Calculations on Mg on B's site next to Mg on B's site in BN (F-43m) (charge -1, spin 1/2, about C2v symmetry, nucleus: B with 4 N at 1.51 to 1.58 Å, 2.95 Å from the atom with the most spin, mean of 4 alike) with DFT-HSE06 (remark: in a test radical the isotropic part was over 25% off the all-electron value) yield an isotropic hyperfine parameter a for ¹¹B of -4.19 MHz and an axial part b of the boron-11 hyperfine tensor (where A∥ = a + 2b) of 0.63 MHz.